First-principles data

1. IrLiK2Cl6 (No. 87): optB88-vdW (remark: doubtful: it includes the strain energy of another functional's geometry) formation energy -1.61 eV per atom
2. Ti2WPt (Fm-3m): DFT-PBEsol frequency of the lowest Γ-point optical mode (negative values denote imaginary frequencies) 162.1 cm^-1, electron-phonon interaction constant lambda 0.115, mean free path l_e of conduction electrons at 300 K 20.67 nm
3. PdAl4Si (P4/mmm): r2SCAN+rVV10 cell volume per atom 17.3 Å³/atom
4. MgLi (No. 187): DFT-r2SCAN formation energy -0.02 eV per atom
5. MoV2Si (No. 131): DFT-r2SCAN cell volume per atom 13.4 Å³/atom
6. Cs2Rb2Br3I (Cmmm): DFT-PBEsol theoretical band gap 3.94 eV
7. K2CdSnS4 (C2): DFT-PBEsol cell volume per atom 28.0 Å³/atom
8. CdPtW (No. 129), (001) in-plane biaxial strain of +3%, no out-of-plane cell relaxation: LAK theoretical band gap 0.00 eV
9. AlInZnSeTe3 (No. 1): DFT-r2SCAN theoretical band gap 1.69 eV
10. ordered In0.25Ga0.75Sb0.5As0.5 (No. 156): DFT-r2SCAN formation energy -0.29 eV per atom
11. As2Se3 (No. 164), at p = 1 GPa: rev-vdW-DF2 theoretical lowest direct bandgap 0.310 eV; vs measured: As2Se3 (phase not stated) at ambient pressure: smallest direct gap 2.0 eV (single crystal, 300 K, optical absorption)
12. ordered Mg0.5Cd0.5S0.75Se0.25 (No. 160): DFT-PBEsol CBM effective mass 0.16 m_0
13. Mn3Hg3Se4Te2 (No. 156): r2SCAN+rVV10 (remark: not the ground state) electronic density of states near the Fermi level (within about 0.4 eV) 0.049 states/eV per atom, spin polarization near the Fermi level 57.07 %, maximum atom-resolved spin moment 4.511 Bohr magnetons
14. InZn3YO6 (No. 160): DFT-PBEsol formation energy -1.83 eV per atom
15. MgPb2SSe2 (P3m1): WC CBM effective mass 0.24 m_0
16. YNaSeTe (No. 24), (001) in-plane biaxial strain of +1.6%, no out-of-plane cell relaxation: HSEsol theoretical lowest direct bandgap 3.157 eV